{"compound": "Fe13V4NdTm", "space_group": "R3m", "method": "PBE", "lattice constant a [Å]": 8.460, "lattice constant c [Å]": 12.54}
{"compound": "SnAuCuPd", "space_group": "Pmm2", "method": "r2SCAN", "lattice constant a [Å]": 4.508, "lattice constant b [Å]": 5.990, "lattice constant c [Å]": 4.852, "density [g/cm³]": 12.31, "mean distance to the nearest neighbour [Å]": 2.754, "shortest distance from Pd to its first shell of neighbours [Å]": 2.739}